Simulation summary

disordered RuO2 layer on Ru(0001), with 3.8 OH per nm² (a model of ruthenium's native oxide) versus amorphous SiO2 with 4.1 OH per nm², initial uptake of MoCl5 with no inhibitor, under 10 Pa of precursor; transition-state theory on r²SCAN+rVV10 (no better than guessing on published processes) (remark: this method missed its lab check on sticking probabilities; first steps on ideal surfaces, not a film's selectivity; one patch of a glass that a learned potential made; the limits are for a further step that takes 1 s or no time; the slab has a lower form; this approach missed its lab check on selectivity; uptake on SiO2 may be too low; uptake on oxidised Ru may be too high); lower limit of log10 of the uptake rate on oxidised Ru over that on SiO2 at 550 °C: 0.1; log10 of the oxidized-Ru/SiO2 uptake rate ratio, upper limit, at 550 °C: 2.2